Relaxed structures from a DFT study of interstitial O near the interface of amorphous ZrO2 on amorphous Al2O3

They can include metastable forms and reference structures, such as a clean host or a free molecule. Learned potentials proposed many of the starting structures, and made any amorphous part.

A periodic cell (Al52O159Zr40, charge +1, net moment 1 μB), relaxed in r2SCAN:
251
Lattice="11 0 0 0 11 0 0 0 23.5601" pbc="T T T"
O 0.75 4.532 0.071
Zr 0.005 6.526 0.137
Zr 1.243 9.463 0.051
O 2.35 0.175 0.414
Zr 4.688 2.289 0.417
O 9.665 3.051 0.51
O 3.845 5.433 0.484
O 6.84 7.172 0.539
Zr 8.151 1.78 0.797
O 9.664 7.843 1.114
Zr 7.883 8.824 1.135
Zr 4.383 10.067 1.051
O 1.276 7.798 1.31
O 4.255 7.857 1.397
O 8.501 10.879 1.431
O 0.968 1.988 1.58
O 7.515 4.95 1.562
Zr 5.402 5.787 1.893
O 6.152 9.799 1.883
O 4.299 1.109 2.012
O 5.071 3.693 1.974
O 0.116 9.76 2.05
O 10.383 5.705 2.122
Zr 0.033 3.746 2.194
O 7.002 1.667 2.567
O 2.924 9.931 2.575
Zr 2.234 0.891 2.826
O 0.198 10.777 2.867
Zr 10.646 7.729 2.985
O 1.67 4.107 3.156
Zr 3.011 7.935 3.229
O 8.429 8.959 3.19
O 3.995 6.158 3.342
Zr 8.278 5.225 3.393
O 6.701 6.644 3.372
Zr 7.42 10.827 3.416
O 9.509 3.473 3.581
Zr 5.273 2.487 3.651
O 1.433 6.835 3.697
O 3.446 1.693 4.236
O 6.989 3.912 4.284
O 9.398 6.798 4.31
O 9.001 0.521 4.572
O 1.137 0.959 4.598
Zr 2.614 5.096 4.623
O 6.267 9.68 4.643
O 4.453 4.039 4.659
O 0.168 8.84 4.721
Zr 7.473 7.92 4.902
O 3.585 8.495 5.029
O 6.484 1.497 5.149
Zr 8.411 2.474 5.177
Zr 10.719 10.667 5.411
O 1.954 3.487 5.769
O 7.449 6.022 5.823
Zr 5.758 4.814 6.041
O 8.969 8.903 5.952
O 1.402 6.012 6.133
Zr 2.478 1.491 6.163
Zr 10.57 7.24 6.218
O 4.262 0.422 6.303
O 10.135 2.302 6.334
O 10.012 5.231 6.344
Zr 4.815 9.454 6.265
O 4.019 5.95 6.448
O 6.539 8.371 6.732
O 7.583 3.438 6.793
O 1.443 10.819 6.772
Zr 0.599 4.149 7.125
O 4.784 3.235 7.184
Zr 5.845 1.456 7.389
O 7.904 0.842 7.481
O 0.956 8.14 7.456
O 10.031 10.564 7.469
Zr 7.925 9.716 7.596
Zr 8.372 5.215 7.699
Zr 2.709 6.903 7.701
O 9.329 7.198 7.906
O 1.417 2.329 7.953
O 6.304 5.305 8.046
O 3.706 8.764 7.968
O 5.897 10.433 8.001
Zr 9.656 1.663 8.242
O 9.925 3.816 8.508
O 1.448 5.422 8.531
Zr 0.755 9.905 8.509
O 3.848 1.006 8.816
Zr 4.992 4.164 9.059
O 6.132 2.384 9.243
O 4.014 6.034 9.417
O 8.398 9.362 9.497
O 0.014 0.718 9.557
Zr 4.288 10.08 9.556
O 8.459 5.564 9.73
Zr 2.195 1.786 9.806
O 3.127 3.652 9.797
O 2.179 10.422 9.895
Zr 9.452 7.422 10.005
O 8.947 2.135 10.112
O 0.022 8.747 10.067
O 2.221 7.425 10.213
O 5.781 8.514 10.151
Zr 2.046 5.362 10.489
O 0.76 3.726 10.677
Zr 9.562 4.037 10.67
O 5.767 10.968 10.729
Zr 4.481 7.25 11.04
O 5.556 4.053 11.094
O 10.638 6.079 11.13
Zr 5.636 1.905 11.175
Zr 7.24 9.643 11.204
O 3.701 1.622 11.447
Zr 10.155 0.836 11.494
O 3.665 9.079 11.451
O 8.415 7.902 11.641
Zr 1.549 8.949 11.584
O 1.269 1.445 11.784
O 8.17 0.369 11.964
O 8.22 4.441 12.21
O 3.211 5.96 12.185
O 6.153 6.569 12.21
O 10.143 2.712 12.306
Al 6.499 4.837 12.306
O 10.936 10.102 12.321
Al 0.855 3.175 12.393
Al 2.736 1.236 12.915
Al 10.757 6.292 12.917
O 6.471 2.146 12.996
O 1.12 7.465 13.041
Al 7.511 7.372 13.142
O 0.651 4.786 13.237
O 6.901 9.126 13.178
O 2.113 10.478 13.404
O 2.221 2.919 13.546
Al 8.105 1.357 13.561
O 9.079 6.344 13.708
O 4.253 0.65 13.814
Al 2.741 6.609 13.808
O 9.803 0.739 13.88
O 6.596 4.64 14.075
Al 0.322 10.683 14.07
Al 8.382 4.559 14.161
O 3.543 8.203 14.161
Al 5.612 1.535 14.441
Al 3.576 10.026 14.432
O 8.64 2.832 14.507
O 4.365 5.869 14.663
O 7.019 0.474 14.756
Al 1.524 4.092 14.846
O 6.757 7.33 14.914
Al 6.844 9.703 14.857
O 0.857 1.209 15.073
Al 10.223 2.128 15.109
Al 4.897 7.538 15.187
Al 5.375 4.617 15.324
O 1.938 5.838 15.254
O 10.819 9.646 15.406
O 10.839 3.829 15.516
O 5.175 9.504 15.471
O 5.208 2.814 15.601
O 8.231 9.172 15.819
O 8.426 5.214 15.978
O 3.07 10.818 15.954
Al 8.211 7.296 16.063
Al 2.184 1.347 16.223
O 2.396 3.203 16.169
O 9.986 7.075 16.376
O 9.653 1.213 16.515
Al 9.326 10.413 16.539
Al 10.248 5.188 16.618
Al 0.054 8.45 16.68
O 4.308 7.348 16.855
Al 2.265 6.258 16.987
O 5.847 4.892 17.069
Al 4.353 10.301 17.168
O 1.628 7.927 17.325
Al 5.503 2.4 17.361
O 5.301 0.725 17.498
Al 7.635 4.666 17.514
O 7.247 2.85 17.575
O 0.714 5.524 17.561
O 7.367 7.148 17.659
Al 8.517 1.651 17.753
O 10.341 9.679 17.824
O 8.02 10.973 17.799
O 2.45 1.554 17.935
Al 2.516 3.394 17.96
Al 5.624 7.612 17.977
O 9.576 4.365 18.113
O 3.177 5.186 18.088
O 5.53 9.33 18.208
O 2.976 10.082 18.384
O 4.374 3.157 18.586
Al 4.885 4.973 18.623
Al 2.132 8.67 18.846
Al 6.878 10.24 18.879
O 1.151 3.559 19.138
Al 0.132 5.061 19.229
O 9.17 2.022 19.324
O 7.619 5.12 19.266
O 5.335 6.573 19.343
Al 2.672 0.52 19.429
Al 8.024 6.963 19.43
Al 10.676 10.373 19.421
O 9.754 6.85 19.636
O 0.841 0.625 19.742
O 7.672 8.841 19.675
Al 8.813 3.814 19.76
O 0.698 8.994 19.849
O 3.059 7.911 20.117
O 1.1 6.234 20.236
O 6.699 0.431 20.26
Al 0.962 2.305 20.364
O 5.339 4.408 20.418
O 2.72 2.003 20.483
Al 3.952 3.215 20.576
Al 10.997 7.57 20.589
O 9.43 10.726 20.597
Al 8.274 1.246 20.706
O 10.242 4.227 20.737
O 3.763 10.658 20.727
O 7.836 3.002 21.025
Al 2.698 6.326 20.981
Al 5.782 6.048 21.106
O 7.308 6.959 21.178
O 2.982 4.563 21.335
Al 4.02 8.906 21.259
Al 5.287 0.301 21.441
Al 7.257 8.697 21.382
O 5.048 2.225 21.604
O 5.683 9.39 21.646
Al 6.384 3.444 21.801
O 4.407 6.964 21.849
O 0.448 2.401 22.079
O 0.051 8.128 22.306
Al 9.462 10.563 22.354
O 8.433 0.974 22.489
Al 10.344 3.837 22.54
O 6.402 5.045 22.532
O 2.038 6.46 22.709
O 8.33 9.243 22.67
O 9.384 5.48 22.936
O 3.185 8.929 22.927
O 0.021 10.921 23.044
Al 2.521 4.595 23.104
O 5.136 0.355 23.243
Al 1.347 1.586 23.426
O 2.821 2.831 23.415
O 6.617 2.708 23.477
Al 7.71 5.724 23.495
Al 3.562 7.13 23.458

A periodic cell (Al52O159Zr40, charge -1, net moment 1 μB), relaxed in r2SCAN:
251
Lattice="11 0 0 0 11 0 0 0 23.5601" pbc="T T T"
Al 3.302 7.076 0
O 0.742 4.459 0.136
Zr 0.062 6.499 0.252
Zr 1.185 9.385 0.334
Zr 4.642 2.314 0.425
O 2.384 0.088 0.546
O 9.652 3.03 0.497
O 3.76 5.356 0.467
O 7.173 7.207 0.494
Zr 8.12 1.805 0.813
Zr 4.515 9.934 0.924
O 1.788 7.475 1.118
Zr 8.1 8.855 1.054
O 10.198 8.284 1.168
O 4.423 7.759 1.287
O 8.546 10.932 1.4
O 7.46 4.92 1.555
O 0.938 1.866 1.664
O 6.331 9.747 1.665
Zr 5.349 5.806 1.879
O 4.321 1.186 1.991
O 5.04 3.729 1.976
O 10.157 5.644 2.043
Zr 0.009 3.705 2.182
O 1.23 9.605 2.441
O 6.968 1.649 2.614
O 3.619 9.935 2.705
Zr 2.264 0.598 2.765
O 1.614 4.29 3.075
Zr 2.928 8.021 3.143
O 8.376 8.874 3.132
Zr 8.349 5.301 3.324
O 3.888 6.211 3.292
Zr 10.604 8.31 3.266
O 10.331 10.37 3.326
Zr 7.357 10.761 3.324
O 6.666 6.617 3.37
Zr 5.181 2.491 3.623
O 9.477 3.477 3.574
O 1.272 7.059 3.74
O 3.373 1.649 4.167
O 6.975 3.966 4.26
O 9.412 6.931 4.381
O 1.104 0.79 4.486
O 6.143 9.671 4.536
O 8.708 0.585 4.616
O 4.381 4.063 4.646
Zr 2.578 5.151 4.567
Zr 7.426 7.905 4.916
Zr 8.289 2.518 5.124
O 3.439 8.462 5.064
O 0.166 8.893 5.203
O 6.29 1.666 5.268
Zr 10.519 10.828 5.432
O 1.842 3.488 5.65
O 7.458 6.023 5.835
O 8.721 9.188 5.836
Zr 2.367 1.487 6.02
Zr 5.753 4.802 6.011
O 1.462 6.01 6.162
Zr 10.711 7.181 6.229
Zr 4.722 9.457 6.171
O 4.122 0.422 6.33
O 10.105 2.06 6.284
O 10.066 5.158 6.327
O 4.076 5.979 6.444
O 6.426 8.354 6.687
O 7.652 3.451 6.811
O 1.322 10.919 6.819
O 4.764 3.296 7.206
Zr 0.663 4.136 7.163
Zr 5.732 1.456 7.391
O 7.786 0.825 7.527
Zr 8.407 5.221 7.642
O 1.02 8.079 7.602
Zr 7.817 9.712 7.58
O 9.925 10.521 7.587
Zr 2.785 6.917 7.715
O 9.35 7.234 7.832
O 1.563 2.383 7.926
O 6.339 5.319 8.034
O 3.705 8.769 7.972
O 5.809 10.412 7.966
Zr 9.547 1.624 8.224
O 9.968 3.752 8.479
O 1.495 5.419 8.548
Zr 0.724 9.91 8.463
O 3.936 1.034 8.906
Zr 5.023 4.215 9.053
O 6.143 2.433 9.222
O 4.032 6.071 9.433
O 0.02 0.793 9.534
O 8.355 9.295 9.493
Zr 4.293 10.077 9.538
O 8.519 5.561 9.681
Zr 2.211 1.791 9.792
O 3.16 3.664 9.849
O 2.173 10.432 9.863
Zr 9.465 7.44 9.968
O 8.9 2.141 10.125
O 0.007 8.773 10.1
O 5.766 8.505 10.165
O 2.236 7.422 10.293
Zr 2.053 5.351 10.508
Zr 9.57 4.021 10.636
O 0.764 3.711 10.67
O 5.804 10.966 10.72
Zr 5.605 1.909 11.114
O 5.572 4.064 11.094
O 10.662 6.078 11.112
Zr 4.46 7.273 11.077
Zr 7.254 9.621 11.198
Zr 10.175 0.83 11.461
O 3.69 1.61 11.47
O 3.666 9.114 11.469
O 8.437 7.873 11.637
Zr 1.547 8.968 11.573
O 1.267 1.434 11.787
O 8.212 0.326 11.96
O 8.237 4.454 12.193
O 3.228 5.927 12.209
O 6.159 6.573 12.224
O 10.141 2.697 12.295
Al 6.514 4.842 12.296
O 10.931 10.106 12.335
Al 0.851 3.163 12.386
Al 2.727 1.224 12.922
O 6.473 2.114 12.945
Al 10.768 6.289 12.893
Al 7.533 7.362 13.14
O 1.129 7.462 13.05
O 0.655 4.778 13.225
O 6.925 9.109 13.185
O 2.11 10.467 13.409
Al 8.112 1.343 13.53
O 2.21 2.906 13.548
O 9.1 6.333 13.709
O 4.241 0.646 13.836
Al 2.739 6.601 13.807
O 9.798 0.727 13.901
O 6.61 4.628 14.062
Al 8.398 4.551 14.142
Al 0.314 10.673 14.072
O 3.558 8.189 14.153
Al 5.619 1.536 14.405
Al 3.578 10.012 14.426
O 8.636 2.821 14.49
O 7.021 0.474 14.738
O 4.378 5.864 14.676
Al 1.525 4.074 14.841
O 6.772 7.311 14.921
Al 6.853 9.705 14.853
O 0.857 1.19 15.077
Al 10.216 2.111 15.104
O 1.948 5.817 15.247
Al 4.912 7.531 15.188
Al 5.396 4.616 15.318
O 10.823 9.632 15.415
O 10.834 3.813 15.497
O 5.185 9.493 15.459
O 5.218 2.816 15.573
O 8.235 9.17 15.822
O 8.431 5.201 15.973
O 3.054 10.771 15.953
Al 8.209 7.295 16.079
Al 2.19 1.315 16.219
O 2.394 3.173 16.163
O 9.984 7.064 16.389
O 9.659 1.207 16.524
Al 9.335 10.406 16.545
Al 10.244 5.169 16.605
Al 0.057 8.437 16.69
O 4.321 7.358 16.855
Al 2.263 6.23 16.985
O 5.862 4.885 17.064
Al 4.348 10.276 17.166
Al 5.505 2.387 17.331
O 1.624 7.895 17.331
O 5.283 0.717 17.451
O 7.246 2.83 17.542
Al 7.647 4.639 17.507
O 0.723 5.471 17.526
O 7.368 7.161 17.673
Al 8.515 1.64 17.756
O 10.347 9.668 17.83
O 8.02 10.962 17.798
O 2.483 1.519 17.924
Al 2.533 3.36 17.952
Al 5.622 7.615 17.993
O 9.586 4.343 18.101
O 3.195 5.157 18.063
O 5.545 9.335 18.209
O 2.968 10.038 18.377
O 4.399 3.143 18.575
Al 4.903 4.966 18.626
Al 2.124 8.626 18.869
Al 6.9 10.222 18.896
O 1.166 3.506 19.122
Al 0.161 5.014 19.205
O 7.629 5.106 19.246
O 9.142 2.034 19.322
O 5.323 6.567 19.345
Al 2.692 0.474 19.428
Al 8.022 6.951 19.449
Al 10.698 10.34 19.436
O 0.865 0.596 19.732
O 9.745 6.838 19.672
O 7.68 8.842 19.701
Al 8.826 3.821 19.771
O 0.688 8.95 19.868
O 1.141 6.225 20.112
O 3.077 7.885 20.115
O 6.712 0.405 20.273
Al 0.998 2.271 20.383
O 5.354 4.413 20.419
O 2.752 1.959 20.459
Al 3.983 3.176 20.539
Al 0.019 7.505 20.637
O 9.467 10.774 20.59
Al 8.274 1.259 20.72
O 10.279 4.206 20.724
O 3.789 10.608 20.718
Al 2.708 6.269 20.948
O 7.845 3.023 21.042
Al 5.734 6.06 21.151
O 7.271 6.953 21.158
O 2.985 4.484 21.276
Al 3.99 8.848 21.327
Al 5.285 0.292 21.444
Al 7.263 8.685 21.412
O 5.082 2.209 21.55
O 5.674 9.351 21.739
Al 6.379 3.453 21.808
O 4.333 6.923 21.888
O 0.445 2.357 22.087
O 0.061 8.012 22.348
Al 9.536 10.623 22.344
O 8.459 0.996 22.492
Al 10.365 3.826 22.548
O 6.399 5.058 22.555
O 1.942 6.281 22.577
O 8.437 9.263 22.596
O 9.434 5.461 22.914
O 3.097 8.898 22.941
Al 2.481 4.512 23.056
O 0.075 10.91 23.112
O 5.139 0.399 23.221
O 2.76 2.738 23.38
Al 1.298 1.476 23.485
O 6.593 2.715 23.474
Al 7.771 5.647 23.501

A periodic cell (Al52O159Zr40), relaxed in r2SCAN:
251
Lattice="11 0 0 0 11 0 0 0 23.5601" pbc="T T T"
O 0.722 4.501 0.1
Zr 0.013 6.547 0.164
Zr 1.111 9.472 0.309
Zr 4.611 2.233 0.438
O 9.609 3.072 0.449
O 2.313 0.135 0.475
O 3.846 5.349 0.472
O 6.978 7.177 0.5
Zr 8.1 1.802 0.797
O 9.894 8.165 0.991
Zr 7.931 8.852 1.018
Zr 4.406 9.986 1.015
O 1.378 7.621 1.432
O 4.316 7.718 1.417
O 8.506 10.918 1.369
O 0.856 1.925 1.6
O 7.412 4.917 1.567
O 6.216 9.75 1.751
Zr 5.39 5.721 1.898
O 4.271 1.016 1.984
O 4.975 3.622 2.039
Zr 0.059 3.814 2.074
O 10.211 5.746 2.075
O 0.569 9.946 2.234
O 6.877 1.582 2.541
O 3.162 9.797 2.624
Zr 2.001 0.581 2.745
Zr 10.629 8.132 2.931
O 1.701 4.279 2.983
O 9.277 3.24 3.128
O 8.471 8.953 3.079
Zr 2.962 7.847 3.222
O 6.703 6.668 3.347
Zr 8.296 5.314 3.402
O 3.958 6.082 3.378
Zr 7.389 10.765 3.352
Zr 5.146 2.317 3.621
O 1.209 7.006 3.94
O 3.252 1.563 4.111
O 6.979 3.913 4.241
O 8.952 0.645 4.317
O 9.784 3.986 4.328
O 9.439 6.968 4.328
O 0.931 0.731 4.459
O 6.11 9.617 4.482
Zr 2.697 4.873 4.586
O 4.426 3.852 4.746
O 0.002 9.034 4.797
Zr 7.498 7.941 4.884
Zr 8.306 2.462 5.142
O 3.446 8.39 5.075
O 6.4 1.511 5.202
O 1.721 3.355 5.611
Zr 10.377 10.788 5.569
O 7.544 5.993 5.725
Zr 0.134 7.149 5.782
O 8.608 9.441 5.772
Zr 2.306 1.381 5.982
Zr 5.855 4.744 6.023
O 1.701 5.852 6.128
Zr 4.772 9.425 6.149
O 4.141 0.389 6.292
O 10.049 1.927 6.32
O 10.228 5.462 6.531
O 4.213 5.918 6.473
O 6.442 8.277 6.626
O 7.739 3.503 6.774
O 1.295 10.824 6.777
O 4.885 3.237 7.217
Zr 0.707 4.122 7.229
Zr 5.753 1.362 7.447
O 1.029 8.031 7.394
O 7.788 0.758 7.559
Zr 8.457 5.341 7.632
O 9.943 10.423 7.628
Zr 2.895 6.858 7.701
Zr 7.847 9.505 7.679
O 1.61 2.339 7.909
O 3.703 8.733 7.943
O 6.402 5.305 8.015
O 8.868 7.525 7.969
O 5.826 10.303 7.96
Zr 9.514 1.573 8.277
O 10.003 3.718 8.439
O 1.564 5.416 8.54
Zr 0.752 9.823 8.463
O 3.965 0.974 8.877
Zr 5.087 4.181 9.049
O 6.171 2.372 9.248
O 4.097 6.044 9.426
O 0.028 0.749 9.528
Zr 4.308 10.03 9.534
O 8.592 5.56 9.659
O 8.46 9.528 9.664
Zr 2.243 1.76 9.787
O 3.207 3.64 9.804
O 2.19 10.398 9.846
Zr 9.412 7.497 9.992
O 8.92 2.155 10.146
O 5.815 8.487 10.144
O 0.064 8.697 10.058
O 2.291 7.406 10.264
Zr 2.109 5.337 10.508
Zr 9.611 4.041 10.639
O 0.81 3.708 10.656
O 5.769 10.949 10.734
O 5.61 4.047 11.087
O 10.656 6.075 11.112
Zr 4.51 7.256 11.074
Zr 5.636 1.893 11.154
Zr 7.251 9.67 11.254
Zr 10.169 0.825 11.466
O 3.704 1.615 11.458
O 3.694 9.088 11.468
Zr 1.573 8.942 11.574
O 8.4 7.88 11.655
O 1.283 1.421 11.771
O 8.178 0.391 11.992
O 8.259 4.454 12.19
O 3.252 5.921 12.201
O 6.167 6.556 12.236
O 10.175 2.701 12.292
Al 6.535 4.824 12.307
O 10.939 10.09 12.309
Al 0.881 3.156 12.377
Al 2.739 1.217 12.914
Al 10.777 6.282 12.884
O 6.465 2.144 12.987
O 1.147 7.454 13.033
O 0.682 4.777 13.216
Al 7.526 7.363 13.163
O 6.927 9.114 13.226
O 2.116 10.459 13.404
O 2.231 2.9 13.545
Al 8.111 1.363 13.56
O 9.108 6.336 13.712
O 4.256 0.633 13.818
Al 2.752 6.593 13.805
O 9.805 0.728 13.891
O 6.621 4.622 14.073
Al 0.318 10.67 14.06
Al 8.411 4.562 14.153
O 3.562 8.187 14.152
Al 5.61 1.536 14.425
Al 3.582 10.011 14.431
O 8.655 2.833 14.495
O 4.376 5.854 14.664
O 7.019 0.487 14.767
Al 1.529 4.085 14.835
O 6.763 7.299 14.931
Al 6.845 9.72 14.882
O 0.864 1.197 15.061
Al 10.234 2.121 15.097
Al 4.907 7.521 15.188
Al 5.392 4.606 15.317
O 1.946 5.83 15.251
O 10.821 9.638 15.405
O 10.84 3.832 15.5
O 5.176 9.495 15.476
O 5.203 2.804 15.597
O 8.227 9.171 15.835
O 8.429 5.212 15.973
O 3.068 10.803 15.952
Al 8.207 7.297 16.075
Al 2.183 1.336 16.215
O 2.388 3.189 16.164
O 9.979 7.076 16.388
O 9.67 1.222 16.517
Al 9.328 10.421 16.535
Al 10.243 5.186 16.611
Al 0.049 8.449 16.689
O 4.291 7.337 16.848
Al 2.266 6.253 16.986
O 5.841 4.891 17.063
Al 4.337 10.29 17.174
O 1.621 7.919 17.337
Al 5.498 2.385 17.356
O 5.303 0.707 17.516
Al 7.628 4.668 17.505
O 7.239 2.85 17.553
O 0.709 5.516 17.551
Al 8.521 1.666 17.741
O 7.35 7.143 17.659
O 10.332 9.683 17.819
O 8.011 10.992 17.779
O 2.449 1.537 17.927
Al 2.504 3.381 17.954
Al 5.603 7.601 17.978
O 9.563 4.368 18.104
O 3.167 5.166 18.079
O 5.515 9.318 18.195
O 2.963 10.066 18.389
O 4.372 3.145 18.575
Al 4.874 4.962 18.62
Al 6.852 10.261 18.844
Al 2.117 8.655 18.87
O 1.127 3.544 19.123
Al 0.119 5.055 19.219
O 9.139 2.043 19.319
O 7.598 5.123 19.252
O 5.292 6.566 19.337
Al 2.649 0.502 19.431
Al 8.018 6.973 19.42
Al 10.658 10.365 19.422
O 9.745 6.853 19.635
O 7.664 8.87 19.637
O 0.823 0.619 19.725
Al 8.783 3.826 19.758
O 0.669 8.982 19.843
O 1.095 6.217 20.222
O 3.026 7.907 20.159
O 6.669 0.421 20.251
Al 0.946 2.295 20.357
O 5.307 4.411 20.42
O 2.702 1.995 20.46
Al 3.934 3.202 20.566
Al 10.995 7.553 20.607
O 9.417 10.771 20.58
Al 8.236 1.262 20.694
O 10.216 4.241 20.722
O 3.71 10.64 20.751
O 7.792 3.014 21.014
Al 2.679 6.302 21.003
Al 5.76 6.054 21.105
O 7.268 6.985 21.124
O 2.951 4.528 21.334
Al 7.223 8.719 21.333
Al 3.948 8.898 21.335
Al 5.248 0.292 21.43
O 5.024 2.208 21.578
O 5.638 9.371 21.653
Al 6.342 3.438 21.814
O 4.371 6.932 21.875
O 0.414 2.405 22.062
O 0.078 8.074 22.311
Al 9.458 10.62 22.335
O 8.4 1.009 22.476
Al 10.31 3.846 22.511
O 6.416 5.053 22.511
O 8.332 9.281 22.578
O 2.012 6.386 22.728
O 9.39 5.5 22.926
O 3.137 8.876 23.023
O 0.015 10.949 23.038
Al 2.501 4.537 23.105
O 5.091 0.343 23.218
Al 1.252 1.518 23.43
O 2.745 2.767 23.414
O 6.539 2.708 23.488
Al 7.722 5.664 23.515
Al 3.517 7.075 23.498
